Calculated properties

According to r²SCAN, RbSrBr2Cl (No. 63) has a r2SCAN band gap without spin-orbit coupling of 5.31 eV. At the r²SCAN level, ordered HfSb0.25As0.5P0.25 (No. 187) shows an absorption cross section per particle volume (C_abs/V) for a small sphere immersed in water, 400 to 700 nm of 18 μm²/μm³ and an absorption cross section per particle volume (C_abs/V) for a small sphere immersed in water, 700 to 1350 nm of 5.0 μm²/μm³. At the r²SCAN shifted to the HSE06 gap level, KGe(CO3)(PO4) (No. 4) shows an E_onset (direct absorption, α = 1/μm) of 6.83 eV, a theoretical onset energy in excess of the band gap Eg of 0.55 eV, an E_onset (direct absorption, α = 10/μm) of 8.03 eV, an absorption coefficient at 589 nm from direct transitions of 0.00 per μm and an ideal solar cell efficiency η (thickness L = 0.5 μm, direct absorption) of 0.0 %. At the r²SCAN level, ZrRhIrIn (No. 119) shows a real dielectric function ε1(633 nm) of 12 and an imaginary permittivity ε″ at 633 nm of 23.